Calculated properties

## a shorted capacitor of tetragonal (P4mm) PbTiO3 (001) on SrO-ended SrRuO3(001) and under SrO-ended SrMoO3(001), 17 cation planes thick, ending in TiO2, cubic perovskite SrRuO3 and cubic perovskite SrMoO3 strained to fit the film, abrupt single-domain model, polarized away from the top interface, reached by spontaneous reversal from the opposite polarity
r²SCAN+rVV10 results
remark: not checked against measurements; carriers spilled into the film in r2SCAN+rVV10, so barriers and fields reflect a pinned band edge, not the interface
zero-field P⊥ of the film-center structure: 69.0 μC/cm²
D (mid-film): 67.0 μC/cm²

## one neon atom on suspended graphene containing a single carbon vacancy, at its physisorption site
r²SCAN+rVV10 results
distance d from the membrane midplane: 2.94 Å
lateral distance from the defect center: 0.46 Å
Ne Bader charge: -0.01 e
shortest guest–sheet Ne–C distance: 3.17 Å
maximum displacement of the membrane atoms: 0.01 Å
net spin magnetic moment μs: 2 μ_B